{"compound": "BSiGeP", "space_group": "P-4", "method": "r²SCAN", "volume [Å³/atom]": 15.9}
{"compound": "Mg2ZnS2Se(110) surface", "space_group": "Cmc2_1", "system": "6.0 Å thick layer", "method": "SCAN+rVV10", "calculated smallest direct gap [eV]": 3.464}